Computed values

When interstitial H in amorphous Ga2O3 (180-atom sample no. 4) is calculated with HSE06 + transition-state theory with r2SCAN prefactors (remark: a learned potential made the glass; the activation energy is too high, to judge by measurements), the log10 defect diffusivity (cm²/s), 100 °C, EF at conduction band minimum, trapping at q = -1 is -19.8, the log10 defect diffusivity (cm²/s), 200 °C, EF at conduction band minimum, trapping at q = -1 is -15.9, the log10 defect diffusivity (cm²/s), 300 °C, EF at conduction band minimum, trapping at q = -1 is -13.3 and the log10 defect diffusivity (cm²/s), 400 °C, EF at conduction band minimum, trapping at q = -1 is -11.5.
When an extra Au atom in fluorosilicate glass (SiOF) with 7% F (charge state 0, ground-state site in each structural model, averaged over models) is calculated with r2SCAN+rVV10 on r2SCAN geometries (remark: not checked against measurements; the glass is a bond-switching model), the heat of solution relative to bulk Au is 3.12 eV and the solution energy relative to an isolated Au atom is -0.70 eV.
When the reaction HCl(g) → HCl(surface, split or whole) on H-saturated 4H-SiC(0001) (one H on each topmost Si) after 6.1 HCl/nm² of adsorption (0.98 nm² surface cell) is calculated with HSE06//r2SCAN+rVV10 (remark: r2SCAN+rVV10 missed its lab check on metals; a rebuilt layer, which a real surface needn't reach; on the hexagonally stacked one of this polytype's two terraces), the mean energy of reaction for building up this coverage from zero is -0.43 eV and the average ΔE of reaction over the coverage range from 4.1 per nm² to the present coverage is -0.40 eV.
We ran HSE06 on V_Si close to the interface between pseudomorphic Ge and Si(001) (4.8 Å into the Si from interface 1, Si coordination 4) (remark: one site in one model; one charge is only metastable; this method missed its lab check) and found that its vertical trap level ET − EV(Ge) for charge 0 → -1 is 0.01 eV, its E_rel (q: 0 → -1, after the vertical transition) is 0.21 eV, its vertical trap level ET − EV(Ge) for charge -1 → 0 is -0.36 eV, its E_rel (q: -1 → 0, after the vertical transition) is 0.16 eV and its 1D configuration coordinate offset ΔQ, charge states 0/-1 is 3.8 amu^½ Å.
When Be+Si co-substituted rocksalt AlN (cation-site fractions: 25% Be, 25% Si) (no applied stress, one SQS realization with cell contents Al24Be12Si12N48) is calculated with r2SCAN (remark: the same calculation in r2SCAN+rVV10 missed its lab check), the energy relative to the wurtzite phase is 585.6 meV per formula unit.
We ran r2SCAN+rVV10 on WSe2 (tungsten(IV) selenide) (P63/mmc, #194) (2H structure, (0001)[2-1-10] shear strain applied, other strain components free to relax) and found that its strain perpendicular to the slip plane at a shear strain of 8.8% is 1.5 % and its strain perpendicular to the slip plane at a shear strain of 10.5% is 1.8 %.
We ran r2SCAN on an O atom (bonded to 3 In and 1 Zn; 2.93 Å from the defect) at an O vacancy (charge +2; the missing O was bonded to 2 In and 2 Zn; nearest metals Zn at 2.1 Å, In at 2.3 Å, Zn at 2.5 Å, In at 3.0 Å and In at 3.6 Å) in amorphous indium-zinc oxide (1:1 In:Zn) (remark: not checked against measurements; a learned potential made the glass; includes a lasting rearrangement of the glass; without the cell's charged background, about 0.2 eV higher per unit of positive charge; with the core hole its sign may differ) and found that its O 1s BE shift (initial state only) vs. mean O BE of the defect-free film is 0.18 eV and its initial-state O 1s core-level shift (CLS) from the same atom's binding energy in the pristine structure is -0.06 eV.
When the molybdenum–gallium complex (Mo_In–Ga_In) in bixbyite diindium trioxide (Ia-3, #206) (charge +1, spin 1, on the In site with 6 O at a mean 2.18 Å and the In site with 6 O at a mean 2.19 Å, about C1 symmetry, nucleus: In with 6 O at 2.13 to 2.27 Å, 3.33 Å from the atom with the most spin) is calculated with PBEsol on HSE06 geometries (remark: not a gapped ground state in this method; the isotropic part lacks core polarization), the A_iso(¹¹⁵In) is 99.8 MHz and the b(¹¹⁵In) (A∥ = a + 2b) is 0.91 MHz.
When the etch step (*AsH)(*Cl)InCl2 → the surface without it + InCl3(g) (InCl3 leaving; once the site has reacted with 3 HCl) on bare InAs(110) surface (1.57 nm² surface cell) is calculated with rev-vdW-DF2//r2SCAN+rVV10 (remark: not checked against measurements; it's only for a move to another site), the ΔEr for forming the adsorbed products, before they desorb is 0.00 eV.
We ran DD-r2SCAN on the hydrogen–nitrogen complex (H_i–N_O) in InGaZnO4 (indium gallium zinc oxide) (P2/m, #10) (cation-ordered structure, O site coordinated by 2 Ga + 2 Zn, average distance 2.03 Å, total magnetic moment 1 μB for q = +1 and 0 μB for q = 0, metastable configuration for q = +1) (remark: one charge is never the lowest (negative U); the pair isn't bound at some charges; the carrier changes its orbital on the way; such barriers missed their lab check, and real ones can be far lower) and found that its classical activation energy for electron capture at charge +1, from the CC diagram is 0.56 eV, its Marcus barrier for electron capture in charge state +1 is 0.54 eV and its Marcus barrier for hole capture in charge state 0 is 0.02 eV.
When a Ga atom (bonded to 4 O at 1.81 to 1.83 Å) in amorphous indium-gallium oxide (2:1 In:Ga) (non-defective cell, melt-quench realization 3) is calculated with r2SCAN (remark: such values missed their lab check; a learned potential made the glass), the ⁷¹Ga quadrupolar coupling constant C_Q is 17.8 MHz and the asymmetry parameter of the nuclear quadrupole interaction is 0.72.
We ran r2SCAN on Sb at the Mo Σ3 (111) symmetric tilt GB with [1-10] tilt axis (bcc) (Mo substitutional site, 1.9 Å off the boundary plane, 1 solute/0.69 nm²) (remark: this method missed its lab check) and found that its segregation energy ΔE_seg from a bulk Mo substitutional site (negative if bound) is -0.71 eV.
When the silicon–phosphorus complex (Si_Hf–P_Si) in hafnon (hafnium(IV) silicate) (charge 0, spin 1/2, about C1 symmetry, nucleus: P with 4 O at 1.50 to 1.57 Å, part of the defect, 3.39 Å from the atom with the most spin) is calculated with PBEsol on HSE06 geometries, the ∫(ρ↑ − ρ↓) dV over the atom's Voronoi cell is 0.003 electrons.
We ran r2SCAN on Ag migration by the interstitial mechanism in Nb4N3 (I4/mmm) and found that its Q_Bader(Ag), lowest-energy state is -0.86 e, its magnetic moment of Ag in the lowest-energy state is 0 μB, its relaxation volume Ω_rel of the lowest-energy state is 16.6 Å3, its closest Ag-Nb contact in the lowest-energy structure is 2.44 angstrom and its closest Ag-N contact in the lowest-energy structure is 3.08 angstrom.
We ran rev-vdW-DF2 on Ni(tmeda)Cl2 adsorbed on Al/Ni-terminated NiAl(110) precovered with 7.3 CH3 per nm² (1.64 nm² cell, tmeda: tetramethylethylenediamine) (remark: this method missed its lab check on clean surfaces) and found that its adsorption energy, with more negative values meaning stronger binding is -1.12 eV and its change in E_ads with respect to the pristine surface (positive = less strongly bound) is 0.49 eV.
When the sulfur–beryllium complex (S_As–Be_Ga) in CuAu-I ordered GaInAs2 (In and Ga in alternate (001) planes (the real alloy is mostly random), charge 0, Cs symmetry, local vibrational mode: the highest of 3) is calculated with RPBE at r2SCAN's lattice, the vibrational wavenumber in the harmonic approximation using a cell with 64 sites and a single k point is 438 cm^-1.
We ran r2SCAN ΔSCF on r2SCAN+rVV10 geometries on a surface Hf atom (bonded to 5 O, and to F of the adsorbate; 0.8 Å below the adsorbate-free surface's top heavy atom) beside reacted F2 (split into 2 × F (on Hf)) on pristine (001) facet of m-HfO2 (areal coverage of 0.95 per square nanometer) (remark: its lab check passed, but had no case like this; the surface is metastable, as it has a lower form; its calibration, in a metal, may not carry over; other products may be lower; less sure for a transition metal in a compound) and found that its BE(Hf 4f7/2) relative to E_vac of the surface prior to adsorption (single-line experimental calibration) is 22.08 eV.
When a freestanding (111) film of cubic-phase CeO2 (fluorite, space group Fm-3m) with a thickness of 5 cation layers (each face with 3 O exchanged for NH per 51 Å²) is calculated with one-shot HSE06 on r2SCAN+rVV10 orbitals and geometries (remark: not checked against measurements; sensitive to the arrangement of H; one-shot gaps come out too wide in this compound; the k-mesh can miss a band edge), the Eea averaged over the two sides is 1.85 eV and the calculated band gap (counting any surface states) is 3.78 eV.
When dissolved Ru in Ni3Si (Pm-3m) (rich limits set by the pure elements or spontaneous vacancies, ignoring other compounds) is calculated with RPBE on r2SCAN geometries (remark: the same calculation in r2SCAN missed its lab check; this route is in doubt), the activation energy for Ni-vacancy-mediated diffusion at equilibrium under Ni-rich conditions, referenced to the most stable site is 2.36 eV and the equilibrium activation energy Q for diffusion via Ni vacancies in the Si-rich limit, measured from its lowest-energy site is 1.79 eV.
We ran r2SCAN on r2SCAN+rVV10 geometries on a C atom (bonded to O, and to 3 Co of the surface) of intact adsorbed CO on pristine Co(0001) (areal coverage of 1.19 per square nanometer) and found that its net Bader charge of the carbon atom in the ground state is 0.59 e, its Bader charge of C with the core hole (hole charge included) is -0.07 e, its local spin moment ms(C) in the ground state is -0.05 μB, its local spin moment of C in the presence of the core hole is -0.14 μB and its screening electrons gained by the adsorbate with the core hole (Bader count, which overstates charge transfer) is 1.10.
When an In atom (bonded to 5 O at 2.05 to 2.25 Å) in amorphous indium-gallium oxide (1:2 In:Ga) (non-defective cell, melt-quench realization 4) is calculated with r2SCAN (remark: such values missed their lab check, which had only other elements; a learned potential made the glass), the nuclear quadrupole interaction constant C_Q(¹¹⁵In) is -156 MHz and the asymmetry parameter of the nuclear quadrupole interaction is 0.48.
We ran HSE06 ΔSCF on a Si atom (bonded to 3 O at 1.61 to 1.66 Å and 1 Si at 2.41 Å; 1.3 Å from the defect's centre; 3.6 Å into the amorphous SiO2 from the interface at the Si face (0001) of 4H-SiC) at an O vacancy (charge +2; 2.7 Å into the amorphous SiO2 from the interface at the Si face (0001) of 4H-SiC) in a stack of SiO2/4H-SiC (polar faces) (remark: atoms' shifts narrowly missed their lab check; one small model of the interface; the frozen core made Si's shifts 12% too large in test molecules; not converged with the cell's size) and found that its Si 2p core-level shift relative to the same atom in the defect-free structure is -0.18 eV.
When Zn substituting for Ni in amorphous Ni50Zr50 (sample mean, one value per site) is calculated with PBEsol on r2SCAN geometries (remark: not checked against measurements; a learned potential made the glass; only 2 sites gave a value), the energy of substitution with Zn and Ni chemical potentials taken from the bulk elements is 0.69 eV.
When yttrium at the silicon position (Y_Si) in Si2CN4 (silicon carbodiimide nitride) (Aea2, #41) is calculated with r2SCAN with HSE06 band edges + a polaron self-interaction correction (remark: such peaks were too low in GaN; this method missed its lab check on levels), the PL peak position for radiative electron capture by the 0 charge state is 3.68 eV.
We ran rev-vdW-DF2 on the reaction HCOOH* → CHOH* + O* on Ru(10-15) precovered with 2.2 tmm per nm² (1.35 nm² cell, tmm: trimethylenemethane) (remark: this method missed its lab check on clean surfaces' barriers; the layer has a lower arrangement that the search missed; counts from the reactant's rearranged layer; the search may have missed a lower arrangement of the layer) and found that its ETS(covered) − ETS(clean), both relative to the gas phase is 0.06 eV.
When a single germanium adatom on a bare TiC(100) surface is calculated with r2SCAN+rVV10 (remark: this method missed its lab check on barriers), the lowest hopping diffusion barrier is 0.136 eV.
We ran HSE06 on the vacancy–arsenic complex (V_N–As_N) in alpha-gallium mononitride (total magnetic moment 1 μB for q = 0 and 0 μB for q = -1) (remark: such values missed their lab check) and found that its reorganization energy in charge state 0, from the optimized geometry of charge state -1 is 0.69 eV, its Huang–Rhys factor S for relaxation in charge state 0 from the geometry of charge state -1 is 23, its effective phonon frequency ħΩ for charge state 0 in the 0/-1 configuration coordinate diagram is 25 meV, its reorganization energy in charge state -1, from the optimized geometry of charge state 0 is 0.69 eV, its Huang–Rhys factor S for relaxation in charge state -1 from the geometry of charge state 0 is 21 and its effective phonon frequency ħΩ for charge state -1 in the 0/-1 configuration coordinate diagram is 28 meV.
We ran LAK on r2SCAN geometries on an In atom (bonded to 4 O; 3.70 Å from the defect) at an O vacancy holding one H (charge -1; as H on metal; the missing O was bonded to 2 Ga and 1 Zn; nearest metals Ga at 1.5 Å, Ga at 1.7 Å, Zn at 2.3 Å, Ga at 3.2 Å and Ga at 3.3 Å) in amorphous 1:3:2 indium-gallium-zinc oxide (remark: such values missed their lab check, which had only other elements; a learned potential made the glass; metals trap two of the electrons, and in HSE06 such forms are almost never as stable as charge +1) and found that its nuclear quadrupole interaction constant C_Q(¹¹⁵In) is -157 MHz.
When an adlayer of OH on Al-terminated D023-ZrAl3(110) (1.47 nm² cell) is calculated with rev-vdW-DF2 (remark: the surface itself rearranges; at best metastable in rev-vdW-DF2; may be far too high, as forms that rebuild the surface were set aside), the work function at an adsorbate density of 19.0 nm⁻² is 2.33 eV and the average QTAIM (Bader) charge per adsorbate at 19.0 nm⁻² is -0.90 e.
We ran HSE06 on Ga_As near the HfO2/GaAs(110) interface (GaAs side of interface 1 (upper (110) face, against HfO2), 7.3 Å deep, coordinated by 4 Ga) (remark: one site in one model; this method missed its lab check) and found that its trap energy ET − EV for the +1/0 transition, with respect to the GaAs valence band is 0.00 eV, its E_CBM(GaAs) − ε(+1/0) is 1.25 eV, its thermodynamic charge-state transition energy (+1/0) measured from the valence band top of amorphous HfO2 is 3.39 eV, its separation between the amorphous HfO2 conduction-band edge and the +1/0 trap level, EC − Et is 2.16 eV, its trap energy ET − EV for the 0/-1 transition, with respect to the GaAs valence band is 0.37 eV and its E_CBM(GaAs) − ε(0/-1) is 0.88 eV.
We ran G₀W₀@r2SCAN + r2SCAN relaxation energies on arsenic at the zinc position (As_Zn) in Zn3MgSe4 (P-43m, #215) (alloy with an ordered atomic arrangement) (remark: a charge may not be stable; the host's gap may be too narrow; not converged with the cell's size; not checked against measurements) and found that its charge-state transition level (2+/1+) referenced to the VBM is 0.38 eV.
We ran HSE06-D3(BJ)//r2SCAN+rVV10 on the reaction La-O-H* + SiH(NMe2)3 → La-O-SiH(NMe2)2* + HNMe2 (next cycle's ligand exchange; following O-H* + LaCp3 → O-La(C5H5)2* + CpH and then O-La(C5H5)2* + H2O → O-La(C5H5)(OH)* + CpH and then O-La(C5H5)(OH)* + H2O → O-La(OH)2* + CpH; the grafted La is bonded to two O and two OH of the surface) on (101) face of α-cristobalite (SiO2) bearing 4.9 single silanols (≡Si–OH) per square nanometre (1.63 nm² supercell) (remark: r2SCAN+rVV10 missed its lab check on barriers; a higher saddle may lie on the way; the reference surface relaxed to a lower form; the starting fragment isn't quite the equation's) and found that its Ea (from the adsorbed state) is 0.59 eV and its energy of the transition state with respect to the infinitely separated reactants is -0.85 eV.